Simulation summary

Formula; Case; Method; Remark; ΔE_mix vs. isostructural 2D BiI3 and 2D SbI3 [meV atom⁻¹]
BiSbI6; 2D form; SCAN; doubtful: it includes the strain energy of another functional's geometry; 0.292